- initially bare Cu(111), after adsorbing 4.6 Cl per nm², reaction HCl(g) → Cl(surface) + 1/2 H2(g), 0.66 nm² cell: RPBE//r2SCAN+rVV10 (remark: r2SCAN+rVV10 missed its lab check) average reaction energy from zero to this coverage -0.58 eV
- polar orthorhombic (Pca21) Hf₀.₅Zr₀.₅O₂ with Ga on 6.25% of the cation sites and compensating vacancies on 1.56% of the O sites, biaxially strained (+2%) (111) film, one Hf₁₅Zr₁₅Ga₂O₆₃ special quasi-random supercell, monodomain state, direction 1 the long axis and direction 3 the polar axis, with P measured from fluorite: r2SCAN+rVV10 unrelaxed-ion elastic constant C33 425 GPa
- otherwise hydrogen-covered silicon (001)-(2×1) surface, reaction GeH3* + H* → GeH2* + H2(g) (elimination from an adsorbed fragment; the group's H leaves with the other site's H) at neighbouring atoms of two dimers in one row (Ge-GeH3 and Ge-H), slab model with a 2.36 nm² lateral cell: r2SCAN+rVV10 (remark: not checked against measurements) activation energy 2.17 eV, reverse barrier height with respect to an intermediate 1.33 eV
- HfCuSi [Pnma], r2SCAN structure, axes b < a < c: DFT (r2SCAN) areal ballistic conductance for transport normal to the (001) plane 0.343 ×10¹⁵ S/m², areal ballistic conductance for transport normal to the (100) plane 0.481 ×10¹⁵ S/m², areal ballistic conductance for transport normal to the (010) plane 0.373 ×10¹⁵ S/m², areal ballistic conductance for transport normal to the (110) plane 0.397 ×10¹⁵ S/m², areal ballistic conductance for transport normal to the (101) plane 0.446 ×10¹⁵ S/m², areal ballistic conductance for transport normal to the (011) plane 0.371 ×10¹⁵ S/m²